Relaxed structures from a DFT study of Pb on Al's site in Ga3AlP4 (P-43m)

They can include metastable forms and reference structures, such as a clean host or a free molecule. Learned potentials proposed many of the starting structures, and made any amorphous part.

A periodic cell (Al5Ga18P24Pb, net moment 1 μB), relaxed in DD-RSH-CAM:
48
Lattice="-5.4595 -5.4595 5.4595 -5.4595 5.4595 5.4595 -5.4595 0 -10.9189" pbc="T T T"
P -6.789 1.332 -6.842
Ga -8.149 -2.68 -5.456
Al -5.44 0.004 -5.48
Ga -8.137 2.68 -5.459
P -6.787 -1.322 -4.1
P -9.558 1.363 -4.102
P -9.401 -3.939 -3.936
Ga -13.611 0.002 -2.758
Ga -2.775 0.001 -2.781
Ga -10.915 -2.677 -2.689
Ga -5.462 -2.725 -2.729
Ga -8.189 0.005 -2.735
Ga -10.918 2.685 -2.686
P -4.099 -1.36 -1.369
P -6.819 1.37 -1.376
P -9.552 4.09 -1.359
P -6.804 -4.078 -1.327
P -9.563 -1.311 -1.331
P -12.285 1.338 -1.321
Ga -8.192 -2.703 -0.003
Al -10.922 0.009 0.039
Al -5.462 0.007 -0.042
Ga -8.19 2.717 -0.002
P -9.578 -4.078 1.324
P -6.822 -1.312 1.327
P -4.096 1.335 1.315
P -12.283 -1.36 1.366
P -9.563 1.37 1.373
P -6.83 4.092 1.357
Ga -10.92 -2.724 2.725
Ga -5.468 -2.676 2.683
Ga -8.193 0.006 2.732
Ga -5.463 2.682 2.677
Ga -13.608 -0.001 2.777
Ga -2.768 0.002 2.75
P -6.983 -3.936 3.935
P -3.942 3.925 3.941
P -4.122 -1.357 4.118
P -9.597 -1.319 4.098
P -6.822 1.364 4.097
Ga -8.235 -2.678 5.451
Al -10.944 0.007 5.479
Al -5.46 0.012 5.457
Ga -8.242 2.682 5.454
P -6.798 -1.357 6.794
P -9.59 1.334 6.839
P -6.971 3.935 6.965
Pb -10.914 0.002 10.91
